Calculated properties

K3GeSe3 [C2/m], -3.6% biaxial strain in the (010) plane; LDA; average volume per atom 27.7 A^3/atom
layered perovskite NaLaTiO4; r²SCAN+D3(BJ); ε(0) 23.8